Compound & Space group & Method & Formation enthalpy [eV atom⁻¹] \\
\hline
In2Mg3 & P-3m1, #164 & DFT (r2SCAN) & -0.02 \\